Simulation summary

polar Pca2₁ ZrO<sub>2</sub> with anion-site N at 3.12% and charge-compensating O vacancies at 1.56% of the O sites, (001)-oriented film under 0% in-plane biaxial strain, Zr<sub>32</sub>O<sub>61</sub>N<sub>2</sub> cell, homogeneous switching through the tetragonal structure by r²SCAN+rVV10 (remark: not checked against measurements) → polarization switching barrier 34.3 meV per formula unit, end-point energy difference of the switching path (final minus initial) at fixed dopant arrangement 12.3 meV per formula unit, c-axis spontaneous polarization, half the polarization change on switching 49.1 μC/cm²
polar orthorhombic (Pca21) HfO2 with Ce on 6.25% of the cation sites, (001) film at +1% biaxial strain, one quasi-random Hf30Ce2O64 cell, lowest unconstrained path found for polarization reversal in 32 formula units by HSE06 on r²SCAN+rVV10 geometries (remark: not checked against measurements; its saddle is one of uniform reversal) → polarization switching barrier 22.7 meV per formula unit
polar orthorhombic (Pca21) ZrO<sub>2</sub> with Ca on 6.25% of the cation sites and Nb on 12.5% of the cation sites, fully relaxed at zero stress, one Zr<sub>26</sub>Nb<sub>4</sub>Ca<sub>2</sub>O<sub>64</sub> special quasirandom structure, uniform switching path that exchanges the polar and spacer layers by LDA (remark: not checked against measurements) → polarization switching barrier 36.5 meV per formula unit, end-point energy difference of the switching path (final minus initial) at fixed dopant arrangement 5.2 meV per formula unit, c-axis spontaneous polarization, half the polarization change on switching 55.2 μC/cm²
wurtzite ZnS doped with 8.33% Mg on the cation sites, unstressed, one Zn<sub>44</sub>Mg<sub>4</sub>S<sub>48</sub> SQS, uniform polarity inversion across the flat-layer hexagonal state by GGA-PBEsol (remark: not checked against measurements) → polarization switching barrier 313.0 meV per formula unit, end-point energy difference of the switching path (final minus initial) at fixed dopant arrangement 0.0 meV per formula unit
polar orthorhombic HfO<sub>2</sub> (space group 29) with cation-site La at 6.25% and compensating O vacancies on 1.56% of the O sublattice, (111) film with ε<sub>xx</sub> = ε<sub>yy</sub> = +1% in the film plane, one Hf<sub>30</sub>La<sub>2</sub>O<sub>63</sub> SQS supercell, homogeneous reversal via space group Pbcm, O atoms traversing the cation planes by HSE06 on r²SCAN+rVV10 geometries (remark: not checked against measurements) → polarization switching barrier 182.1 meV per formula unit
wurtzite ZnO with Se on 8.33% of the anion sites, stress-free, Zn48O44Se4 cell, lowest unconstrained path found for polarization reversal in 48 formula units by LDA (remark: not checked against measurements) → polarization switching barrier 66.9 meV per formula unit
ZrO<sub>2</sub> in the polar orthorhombic phase (space group Pca2_1, No. 29) with uncompensated V_O on 1.56% of O sites, (001) film, in-plane strain 0% (biaxial), Zr<sub>32</sub>O<sub>63</sub> cell, uniform P → −P with polar and spacer layers swapped by r²SCAN+rVV10 (remark: not checked against measurements) → polarization switching barrier 43.3 meV per formula unit, end-point energy difference of the switching path (final minus initial) at fixed dopant arrangement 7.8 meV per formula unit, c-axis spontaneous polarization, half the polarization change on switching 54.3 μC/cm²
HfO<sub>2</sub> (orthorhombic, Pca21, polar) with 3.12% of the anions replaced by N and 3.12% by H, Hf<sub>32</sub>O<sub>60</sub>N<sub>2</sub>H<sub>2</sub> cell relaxed to zero stress, spatially uniform P reversal passing through the tetragonal configuration by r²SCAN (remark: not checked against measurements) → polarization switching barrier 79.6 meV per formula unit, end-point energy difference of the switching path (final minus initial) at fixed dopant arrangement 14.7 meV per formula unit, c-axis spontaneous polarization, half the polarization change on switching 49.0 μC/cm²
wurtzite AlN alloyed with Li and Hf at 8.33% and 16.7% of the cation sites, respectively, unstressed, one Al<sub>36</sub>Hf<sub>8</sub>Li<sub>4</sub>N<sub>48</sub> SQS, uniform polarity inversion across the flat-layer hexagonal state by r²SCAN (remark: not checked against measurements) → polarization switching barrier 113.4 meV per formula unit, end-point energy difference of the switching path (final minus initial) at fixed dopant arrangement 3.4 meV per formula unit, c-axis spontaneous polarization, half the polarization change on switching 120.1 μC/cm²
polar orthorhombic (Pca21) HfO2 with La on 6.25% of the cation sites and Ta on 6.25% of the cation sites, (001) film at +2% biaxial strain, one quasi-random Hf28La2Ta2O64 cell, uniform polarization reversal with the polar and spacer layers swapping roles by HSE06 on r²SCAN+rVV10 geometries (remark: not checked against measurements; the path passes a structure below both polar states; the band's highest image may be no saddle; may be too low, as this method's own top may lie elsewhere) → polarization switching barrier 0.5 meV per formula unit
polar orthorhombic (Pca21) ZrO2, (101) film at -3% biaxial strain, lowest unconstrained path found for polarization reversal in 32 formula units by r²SCAN (remark: not checked against measurements) → polarization switching barrier 18.5 meV per formula unit
wurtzite GaN alloyed with Be and Ge at 16.7% and 16.7% of the cation sites, respectively, unstressed, one Ga<sub>32</sub>Be<sub>8</sub>Ge<sub>8</sub>N<sub>48</sub> SQS, uniform polarity inversion across the flat-layer hexagonal state by r²SCAN (remark: not checked against measurements) → polarization switching barrier 470.3 meV per formula unit, end-point energy difference of the switching path (final minus initial) at fixed dopant arrangement 1.1 meV per formula unit, c-axis spontaneous polarization, half the polarization change on switching 139.3 μC/cm²
wurtzite AlN alloyed with Mg and Zr at 16.7% and 16.7% of the cation sites, respectively, (0001) film, ε<sub>xx</sub> = ε<sub>yy</sub> = 0%, single SQS cell (Al<sub>32</sub>Mg<sub>8</sub>Zr<sub>8</sub>N<sub>48</sub>), lowest unconstrained switching pathway found, 48 f.u. switched by LDA (remark: not checked against measurements) → polarization switching barrier 61.3 meV per formula unit
polar orthorhombic (Pca21) HfO2 with Gd on 12.5% of the cation sites and compensating vacancies on 3.12% of the O sites, (111) film at 0% biaxial strain, one quasi-random Hf28Gd4O62 cell, uniform polarization reversal with the polar and spacer layers swapping roles by LDA (remark: not checked against measurements; includes an atom's hop to another site) → polarization switching barrier 45.9 meV per formula unit, end-point energy difference of the switching path (final minus initial) at fixed dopant arrangement 37.2 meV per formula unit, c-axis spontaneous polarization, half the polarization change on switching 44.5 μC/cm²
Hf<sub>0.5</sub>Zr<sub>0.5</sub>O<sub>2</sub> (polar orthorhombic, No. 29) doped with Gd on 12.5% of cation sites and F on 6.25% of anion sites, fully relaxed at zero stress, one Hf<sub>14</sub>Zr<sub>14</sub>Gd<sub>4</sub>O<sub>60</sub>F<sub>4</sub> special quasirandom structure, uniform switching path that exchanges the polar and spacer layers by LDA (remark: not checked against measurements) → polarization switching barrier 77.4 meV per formula unit, end-point energy difference of the switching path (final minus initial) at fixed dopant arrangement 59.7 meV per formula unit, c-axis spontaneous polarization, half the polarization change on switching 50.5 μC/cm²
polar orthorhombic (Pca21) HfO2 with Mg on 3.12% of the cation sites, compensating vacancies on 1.56% of the O sites and uncompensated vacancies on 1.56% of the O sites, stress-free, one quasi-random Hf31MgO62 cell, uniform polarization reversal through the tetragonal structure by r²SCAN+rVV10 (remark: not checked against measurements) → polarization switching barrier 74.0 meV per formula unit, end-point energy difference of the switching path (final minus initial) at fixed dopant arrangement 19.1 meV per formula unit, c-axis spontaneous polarization, half the polarization change on switching 50.2 μC/cm²
wurtzite Al<sub>0.67</sub>Sc<sub>0.33</sub>N alloyed with Mg and Si at 8.33% and 8.33% of the cation sites, respectively, zero pressure, single Al<sub>24</sub>Sc<sub>16</sub>Si<sub>4</sub>Mg<sub>4</sub>N<sub>48</sub> SQS realization, lowest switching path found with all atoms free to move independently, 48 f.u. by HSE06 on r²SCAN+rVV10 geometries (remark: not checked against measurements) → polarization switching barrier 54.9 meV per formula unit
wurtzite ZnO:Y with 8.33% cation-site substitution and 4.17% of cation sites vacant for charge compensation, unstressed, one Zn<sub>42</sub>Y<sub>4</sub>O<sub>48</sub> SQS, uniform polarity inversion across the flat-layer hexagonal state by r²SCAN (remark: not checked against measurements) → polarization switching barrier 117.5 meV per formula unit, end-point energy difference of the switching path (final minus initial) at fixed dopant arrangement -2.1 meV per formula unit
polar orthorhombic HfO<sub>2</sub> (space group 29) with cation-site Be at 3.12% and compensating O vacancies on 1.56% of the O sublattice, (111) film with ε<sub>xx</sub> = ε<sub>yy</sub> = -2% in the film plane, one Hf<sub>31</sub>BeO<sub>63</sub> SQS supercell, homogeneous reversal via space group Pbcm, O atoms traversing the cation planes by HSE06 on r²SCAN+rVV10 geometries (remark: not checked against measurements) → polarization switching barrier 170.3 meV per formula unit
polar orthorhombic Hf<sub>0.5</sub>Zr<sub>0.5</sub>O<sub>2</sub> (space group 29) with cation-site Be at 3.12% and compensating O vacancies on 1.56% of the O sublattice, (001) film, -2% biaxial strain, Zr<sub>16</sub>Hf<sub>15</sub>BeO<sub>63</sub> SQS cell, homogeneous polarization switching with polar and spacer layers interchanged by HSE06 on r²SCAN+rVV10 geometries (remark: not checked against measurements) → polarization switching barrier 54.1 meV per formula unit
polar orthorhombic ZrO<sub>2</sub> (space group 29) with cation-site In at 6.25% and compensating O vacancies on 1.56% of the O sublattice, (001) film with ε<sub>xx</sub> = ε<sub>yy</sub> = -2% in the film plane, one Zr<sub>30</sub>In<sub>2</sub>O<sub>63</sub> SQS supercell, homogeneous reversal via space group Pbcm, O atoms traversing the cation planes by GGA-PBEsol (remark: not checked against measurements) → polarization switching barrier 132.0 meV per formula unit, end-point energy difference of the switching path (final minus initial) at fixed dopant arrangement 9.8 meV per formula unit, c-axis spontaneous polarization, half the polarization change on switching 66.0 μC/cm²
polar orthorhombic (Pca21) ZrO2 with Er on 6.25% of the cation sites and compensating vacancies on 1.56% of the O sites, (111) film at 0% biaxial strain, one quasi-random Zr30Er2O63 cell, uniform polarization reversal with oxygen crossing the cation planes, through Pbcm by GGA-PBEsol (remark: not checked against measurements) → polarization switching barrier 138.1 meV per formula unit, end-point energy difference of the switching path (final minus initial) at fixed dopant arrangement 2.2 meV per formula unit, c-axis spontaneous polarization, half the polarization change on switching 66.3 μC/cm²
polar orthorhombic (Pca21) Hf<sub>0.5</sub>Zr<sub>0.5</sub>O<sub>2</sub> with Ge on 3.12% of the cation sites and Ti on 3.12% of the cation sites, fully relaxed, one Hf<sub>15</sub>Zr<sub>15</sub>GeTiO<sub>64</sub> SQS, uniform switching through the tetragonal P4_2/nmc structure by HSE06 on r²SCAN+rVV10 geometries (remark: not checked against measurements) → polarization switching barrier 34.8 meV per formula unit
wurtzite GaN with Gd on 33.3% of the cation sites, (0001) film at +2% biaxial strain, one quasi-random Ga32Gd16N48 cell, lowest unconstrained path found for polarization reversal in 48 formula units by LDA (remark: not checked against measurements) → polarization switching barrier 51.0 meV per formula unit
polar orthorhombic (Pca21) Hf0.25Zr0.75O2 with Gd on 6.25% of the cation sites and compensating vacancies on 1.56% of the O sites, stress-free, one quasi-random Zr23Hf7Gd2O63 cell, uniform polarization reversal through the tetragonal structure by LDA (remark: not checked against measurements) → polarization switching barrier 33.4 meV per formula unit, end-point energy difference of the switching path (final minus initial) at fixed dopant arrangement 17.7 meV per formula unit, c-axis spontaneous polarization, half the polarization change on switching 50.6 μC/cm²
polar orthorhombic Hf<sub>0.5</sub>Zr<sub>0.5</sub>O<sub>2</sub> doped with 6.25% La (cation-site basis) with both compensating (1.56%) and uncompensated (1.56%) vacancies on the O sites, fully relaxed at zero stress, one Hf<sub>15</sub>Zr<sub>15</sub>La<sub>2</sub>O<sub>62</sub> special quasirandom structure, uniform switching path that exchanges the polar and spacer layers by r²SCAN (remark: not checked against measurements) → polarization switching barrier 59.1 meV per formula unit, end-point energy difference of the switching path (final minus initial) at fixed dopant arrangement 31.2 meV per formula unit, c-axis spontaneous polarization, half the polarization change on switching 44.5 μC/cm²
wurtzite AlN alloyed with Ca and Ti at 8.33% and 8.33% of the cation sites, respectively, (0001) film, ε<sub>xx</sub> = ε<sub>yy</sub> = -1%, single SQS cell (Al<sub>40</sub>Ca<sub>4</sub>Ti<sub>4</sub>N<sub>48</sub>), lowest unconstrained switching pathway found, 48 f.u. switched by r²SCAN (remark: not checked against measurements) → polarization switching barrier 81.6 meV per formula unit
polar orthorhombic HfO<sub>2</sub> (space group 29) with cation-site In at 6.25% and compensating O vacancies on 1.56% of the O sublattice, (111) film with ε<sub>xx</sub> = ε<sub>yy</sub> = -2% in the film plane, one Hf<sub>30</sub>In<sub>2</sub>O<sub>63</sub> SQS supercell, homogeneous reversal via space group Pbcm, O atoms traversing the cation planes by r²SCAN+rVV10 (remark: not checked against measurements) → polarization switching barrier 161.4 meV per formula unit, end-point energy difference of the switching path (final minus initial) at fixed dopant arrangement 9.5 meV per formula unit, c-axis spontaneous polarization, half the polarization change on switching 67.0 μC/cm², P<sub>s</sub> along the film normal 40.0 μC/cm²
polar orthorhombic (Pca21) ZrO<sub>2</sub> with Ba on 3.12% of the cation sites and Ta on 6.25% of the cation sites, zero pressure, single Zr<sub>29</sub>Ta<sub>2</sub>BaO<sub>64</sub> SQS realization, lowest switching path found with all atoms free to move independently, 32 f.u. by r²SCAN (remark: not checked against measurements) → polarization switching barrier 28.3 meV per formula unit
wurtzite AlN in which Si replaces 4.17% of the cations and C replaces 4.17% of the anions, unstressed, one Al<sub>46</sub>Si<sub>2</sub>C<sub>2</sub>N<sub>46</sub> SQS, uniform polarity inversion across the flat-layer hexagonal state by GGA-PBEsol (remark: not checked against measurements) → polarization switching barrier 212.8 meV per formula unit, end-point energy difference of the switching path (final minus initial) at fixed dopant arrangement 0.9 meV per formula unit, c-axis spontaneous polarization, half the polarization change on switching 135.5 μC/cm²
polar orthorhombic (Pca21) ZrO<sub>2</sub> with Y on 6.25% of the cation sites and Mo on 3.12% of the cation sites, fully relaxed, one Zr<sub>29</sub>Y<sub>2</sub>MoO<sub>64</sub> SQS, uniform switching through the tetragonal P4_2/nmc structure by HSE06 on r²SCAN+rVV10 geometries (remark: not checked against measurements) → polarization switching barrier 23.1 meV per formula unit
polar orthorhombic (Pca21) HfO<sub>2</sub> with Sr on 6.25% of the cation sites and W on 6.25% of the cation sites, fully relaxed at zero stress, one Hf<sub>28</sub>Sr<sub>2</sub>W<sub>2</sub>O<sub>64</sub> special quasirandom structure, uniform switching path that exchanges the polar and spacer layers by r²SCAN (remark: not checked against measurements; another path to the same state is lower) → polarization switching barrier 30.1 meV per formula unit